DFT results

## rutile (TiO2), point defect Os_Ti, charge +2, spin 1, about C2h symmetry, nucleus: Ti with 6 O at 1.92 to 2.01 Å, 3.6 Å from the atom with the most spin, mean of 2 alike
HSE results
remark: not checked against measurements
quadrupole coupling constant eQV_zz/h for titanium-47: -20.5 MHz
EFG asymmetry parameter η: 0.59